First-principles data

crystal; theory; onset of direct absorption at 1 per μm [eV]; calculated onset above band gap [eV]; onset of direct absorption at 10 per μm [eV]; direct absorption at 589 nm [per μm]; efficiency of an ideal solar cell 0.5 μm thick by direct absorption [%]
wolframite-type NaO8ScW2; r2SCAN shifted to the HSE06 gap; 4.93; 0.16; 5.07; 0.00; 0.0